Simulation summary

IGZO (space group No. 10), Li_Zn-Zn_Ga complex, Ga and Zn ordered in rows, charge -1, spin 1/2, about C1 symmetry, nucleus: Zn with 4 O at 1.97 to 1.99 Å, 1.97 Å from the atom with the most spin by HSE06 hybrid DFT → ⁶⁷Zn electric quadrupole coupling e²qQ/h -4.90 MHz, EFG asymmetry (V_xx − V_yy)/V_zz 0.55, spin density integrated over the atom's Voronoi cell 0.000 electrons, s-projected spin magnetization within the atom's PAW sphere -0.005 electrons, p-projected spin magnetization within the atom's PAW sphere -0.006 electrons, d contribution to the site's PAW-sphere spin magnetisation 0.009 electrons
gallium(III) arsenide, Si_As-Zn_Ga complex, charge -1, spin 1/2, about C3v symmetry, nucleus: Zn with 3 As at 2.43 Å and 1 Si at 2.55 Å, part of the defect, 2.55 Å from the atom with the most spin by HSE06 hybrid DFT → ⁶⁷Zn electric quadrupole coupling e²qQ/h 18.1 MHz, EFG asymmetry (V_xx − V_yy)/V_zz 0.00, spin density integrated over the atom's Voronoi cell 0.141 electrons, s-projected spin magnetization within the atom's PAW sphere 0.002 electrons, p-projected spin magnetization within the atom's PAW sphere 0.056 electrons, d contribution to the site's PAW-sphere spin magnetisation 0.009 electrons
zinc(II) oxide, Ag_Zn-Na_Zn complex, charge 0, spin 1, about Cs symmetry, nucleus: Zn with 4 O at 1.95 to 2.01 Å, 3.25 Å from the atom with the most spin, mean of 2 alike by PBEsol on HSE06 geometries → ⁶⁷Zn electric quadrupole coupling e²qQ/h 9.20 MHz, spin density integrated over the atom's Voronoi cell 0.011 electrons
wurtzite AlN (space group P63mc), Mg on Al's site next to Zn on Al's site, charge -1, spin 1/2, about Cs symmetry, nucleus: Zn with 4 N at 1.97 to 2.11 Å, part of the defect, 2.11 Å from the atom with the most spin by HSE06 hybrid DFT → ⁶⁷Zn electric quadrupole coupling e²qQ/h 39.6 MHz, EFG asymmetry (V_xx − V_yy)/V_zz 0.23, spin density integrated over the atom's Voronoi cell 0.050 electrons, s-projected spin magnetization within the atom's PAW sphere -0.010 electrons, p-projected spin magnetization within the atom's PAW sphere 0.021 electrons, d contribution to the site's PAW-sphere spin magnetisation 0.042 electrons